First-principles data

Ti2Ir3O10 (Cmmm) was studied in DFT (r2SCAN), where its density equals 8.73 g/cm³, its energy above competing phases equals 27 meV/atom, its cohesive energy equals 5.82 eV/atom and its states at Fermi level equals 0.30 per eV per atom.
monoclinic Bi12Te17 (C2/m) (no spin) was studied in r2SCAN+rVV10, where its density equals 6.26 g/cm³, its cohesive energy equals 2.71 eV/atom and its states at Fermi level equals 0.094 per eV per atom.